Calculated properties

dissociation of adsorbed Zr(CH3)Br3 into adsorbed ZrBr3 and CH3 on the Al-terminated (110) surface of D0₂₃ ZrAl3 | optB88-vdW//rev-vdW-DF2 (remark: the same calculation in rev-vdW-DF2 missed its lab check; the saddle has no imaginary mode on a rigid slab) | activation barrier from the adsorbed reactant: 0.64 eV
removal of AsH3 from gaseous NbF5(AsH3) to leave NbF5 | CCSD(T)//ωB97X-D3(BJ) (remark: not checked against measurements) | bond dissociation energy at 0 K: 0.39 eV
Ge-substituted Pca2₁ Hf0.75Zr0.25O2, 3.12% of cation sites, stress-free, one Hf23Zr8GeO64 SQS, monodomain, 1 = long axis, 3 = polarization direction with fluorite as the nonpolar reference | r²SCAN (remark: not checked against measurements) | piezoelectric constant e33: -1.47 C/m² | piezoelectric constant e31: -2.28 C/m² | piezoelectric constant e32: -1.63 C/m² | piezoelectric constant e15: -0.42 C/m² | piezoelectric constant e24: 0.69 C/m²
reaction AlH3(N(CH3)3)* → AlH3* + N(CH3)3* on Al-terminated Al3Ti(110) precovered with 7.1 CH3 per nm², 1.4 nm² surface supercell | r2SCAN+rVV10//rev-vdW-DF2 (remark: the same calculation in rev-vdW-DF2 missed its lab check on clean surfaces' barriers; the layer has a lower arrangement that the search missed; the search may have missed a lower arrangement of the layer; the layer is metastable) | energy of the transition state relative to the gas-phase reactant: -0.79 eV | energy of the transition state less that on the clean surface, both relative to the gas: 0.18 eV
amorphous gallium-zinc oxide (1:1 Ga:Zn), O atom (bonded to 1 Ga and 2 Zn; to 1 Ga and 3 Zn without the defect; 3.33 Å from the defect) at interstitial H (charge -1; as a hydroxyl; nearest metals Zn at 2.5 Å, Ga at 2.6 Å, Ga at 2.6 Å, Zn at 2.7 Å and Zn at 2.9 Å) | r²SCAN (remark: such values missed their lab check; a learned potential made the glass; metals trap two of the electrons) | quadrupole coupling C_Q of ¹⁷O: 4.55 MHz | field-gradient asymmetry η: 0.13
clean W(110) surface, Cl atom (in Cl3Ti; bonded to Ti, and to W of the surface; one of 2 alike) of the adsorbed product of the step TiCl4 → TiCl3* + Cl*, surface coverage 0.88 nm⁻² | r2SCAN ΔSCF on r2SCAN+rVV10 geometries (remark: not checked against measurements; the product may have lower forms) | core-level Cl 2p3/2 binding-energy shift (relative to Cl bonded to Ti in gaseous TiCl4, after adding the adsorbate-free surface's work function): -2.17 eV | initial-state part of the Cl 2p3/2 shift (relative to Cl bonded to Ti in gaseous TiCl4, after adding the adsorbate-free surface's work function): 0.26 eV | final-state (screening) part of the Cl 2p3/2 shift (relative to Cl bonded to Ti in gaseous TiCl4, after adding the adsorbate-free surface's work function): -2.43 eV
loss of one F atom from adsorbed CF3C(O)O to the Ir(100) surface, leaving CF2C(O)O* and F* | rev-vdW-DF2 (remark: not checked against measurements) | reaction energy (each species adsorbed separately): -0.01 eV
zinc-blende ZnS, molybdenum interstitial (Mo_i) | DD-RSH-CAM (remark: a lower state may be missing; less sure for a partly filled d or f shell; this method missed its lab check) | transition level above valence band (+3/+2): 1.27 eV | transition level below conduction band (+3/+2): 2.82 eV | transition level above valence band (+2/+1): 2.19 eV | transition level below conduction band (+2/+1): 1.90 eV | transition level above valence band (+1/0): 3.14 eV | transition level below conduction band (+1/0): 0.95 eV
polar orthorhombic (Pca21) HfO2 with Ba on 3.12% of the cation sites and Mo on 3.12% of the cation sites, stress-free, one quasi-random Hf30BaMoO64 cell, uniform polarization reversal with oxygen crossing the cation planes, through Pbcm | HSE06 on r2SCAN+rVV10 geometries (remark: not checked against measurements) | switching barrier: 173.8 meV per formula unit
reaction SiH3CH3* → CH3* + SiH3* on Si-terminated tetragonal WSi2(112) precovered with 4.8 CH3 per nm², 1.24 nm² surface supercell | RPBE//rev-vdW-DF2 (remark: the surface itself rearranges; the layer rearranges into a higher form than its reference, and a lower one may exist; DFT didn't follow the whole path; further bonds break past the saddle) | reverse activation barrier from the separately adsorbed products: 1.10 eV | energy of the transition state relative to the gas-phase reactant: 2.96 eV | energy of the transition state less that on the clean surface, both relative to the gas: 1.36 eV
low quartz (SiO2), zirconium–tin defect pair (ZrSi–SnSi), lowest formation energy configuration for each q | r²SCAN (remark: the pair may not be bound; one charge would lose its carrier to a band; not checked against measurements) | transition level above valence band (+1/0): -0.20 eV | pressure coefficient of the transition level's height above the valence band (+1/0): 127 meV/GPa | pressure coefficient of the transition level's depth below the conduction band (+1/0): -33 meV/GPa
hydroxylated m-ZrO2(-111) (4.5 μ-OH per nm²), band of the O-H stretch of hydrogen-bonded OH bonded to two Zr (one mode per cell) at the reacting site after the step O-H* + HfCl4 → O-HfCl3* + HCl, 1.3 nm² supercell | rev-vdW-DF2 (remark: not checked against measurements; the product may have lower forms) | infrared intensity (per cell, field normal to the surface): 46 km/mol